Simulation summary

amorphous SiO2 with 4.1 OH per nm², reaction O-H* + Ir(acac)3 → O-Ir(acac)2* + Hacac (Ir(acac)3 = tris(acetylacetonato)iridium) at a full inhibitor layer of (dimethylamino)trimethylsilane (bound by SiMe3(NMe2) + H* → SiC3H9* + C2H7N; 2.8 per nm²), less one molecule per cell,, 1.45 nm² cell / rev-vdW-DF2//r2SCAN+rVV10 (remark: not checked against measurements; from a constrained structure, not a true saddle; one patch of a glass that a learned potential made; the slab has a lower form; the top may be a constrained point on the way into the layer) / energy of the transition state with respect to the separated reactants 0.92 eV
non-crystalline HfO2 with 6.7 surface OH groups per square nanometer, reaction O-[C3H9Si]* + ZnEt2 → O-ZnEt* + [C3H9Si]Et (ZnEt2 = diethylzinc) at a full inhibitor layer of (dimethylamino)trimethylsilane (bound by SiMe3(NMe2) + H* → SiC3H9* + C2H7N; 2.5 per nm²), less one molecule per cell,, 1.19 nm² periodic slab model / optB88-vdW//r2SCAN+rVV10 (remark: not checked against measurements; one patch of a glass that a learned potential made) / energy of the transition state with respect to the separated reactants 1.22 eV / reaction barrier from the adsorbed state 2.20 eV / energy of the adsorbed products relative to the separated reactants -0.32 eV / ΔEr for non-interacting reactants going to non-interacting products 0.18 eV
bare tungsten(110), reaction MoCl5 → MoCl4* + Cl* at a full inhibitor layer of pinacolborane (bound by HBpin → BC6H12O2* + ½ H2; 2.7 per nm²), 1.48 nm² periodic slab model / optB88-vdW//r2SCAN+rVV10 (remark: not checked against measurements; from a constrained structure, not a true saddle; the inhibitors move aside, over an unknown barrier; the top may be a constrained point on the way into the layer) / energy of the transition state with respect to the separated reactants -0.77 eV / shift of the transition-state energy by the inhibitor, inhibited less uninhibited surface, each at its best site 5.23 eV
bare ruthenium(0001), reaction Ru(EtCp)2 → C14H17Ru* + H* (by C-H scission; Ru(EtCp)2 = bis(ethylcyclopentadienyl)ruthenium) at a full inhibitor layer of phenol (bound by phenol → C6H5O* + ½ H2; 2.5 per nm²), less one molecule per cell,, 1.57 nm² periodic slab model / optB88-vdW//r2SCAN+rVV10 (remark: not checked against measurements; an unconfirmed saddle) / energy of the transition state with respect to the separated reactants -0.17 eV / reaction barrier from the adsorbed state 0.97 eV / shift of the transition-state energy by the inhibitor, inhibited less uninhibited surface, each at its best site 1.50 eV
bare copper(111), reaction [C4H10Si]H* + Ru(EtCp)2 → [C4H10Si]Ru(EtCp)* + EtCpH (Ru(EtCp)2 = bis(ethylcyclopentadienyl)ruthenium) at a full inhibitor layer of butylsilane (bound by SiH3(nBu) → SiC4H11* + ½ H2; 6.1 per nm²), 1.48 nm² periodic slab model / rev-vdW-DF2//r2SCAN+rVV10 (remark: not checked against measurements; from a constrained structure, not a true saddle) / energy of the transition state with respect to the separated reactants 9.91 eV / reaction barrier from the adsorbed state 10.36 eV
TiN(100) (clean surface), reaction MoO2Cl2 → MoO2Cl* + Cl* at a full inhibitor layer of 1,3-diisopropylimidazol-2-ylidene (bound by IiPr → C9H15N2* + ½ H2; 1.7 per nm²), 1.78 nm² periodic slab model / rev-vdW-DF2//r2SCAN+rVV10 (remark: not checked against measurements; from a constrained structure, not a true saddle; its electronic state is in doubt) / energy of the transition state with respect to the separated reactants -2.62 eV / reaction barrier from the adsorbed state 0.71 eV / shift of the transition-state energy by the inhibitor, inhibited less uninhibited surface, each at its best site 0.63 eV
non-crystalline Al2O3 with 7.2 surface OH groups per square nanometer, reaction O-[C3H9Si]* + WOCl4 → O-WOCl3* + [C3H9Si]Cl at a full inhibitor layer of (dimethylamino)trimethylsilane (bound by SiMe3(NMe2) + H* → SiC3H9* + C2H7N; 2.7 per nm²), less one molecule per cell,, 1.11 nm² periodic slab model / HSE06-D3(BJ)//r2SCAN+rVV10 (remark: not checked against measurements; one patch of a glass that a learned potential made; the slab has a lower form) / energy of the transition state with respect to the separated reactants -0.11 eV / reaction barrier from the adsorbed state 1.42 eV / energy of the adsorbed products relative to the separated reactants -1.64 eV / ΔEr for non-interacting reactants going to non-interacting products -0.95 eV
bare cubic TaN(100), distorted, reaction Ta(NMe2)5 → Ta(NMe2)4* + NMe2* (Ta(NMe2)5 = pentakis(dimethylamido)tantalum) at a full inhibitor layer of acetic acid (bound by AcOH → C2H3O2* + ½ H2; 5.2 per nm²), 1.54 nm² periodic slab model / rev-vdW-DF2//r2SCAN+rVV10 (remark: not checked against measurements; from a constrained structure, not a true saddle; its electronic state is in doubt; the ideal slab's distortion is peculiar to this cell) / energy of the transition state with respect to the separated reactants 3.97 eV / reaction barrier from the adsorbed state 4.45 eV / shift of the transition-state energy by the inhibitor, inhibited less uninhibited surface, each at its best site 5.98 eV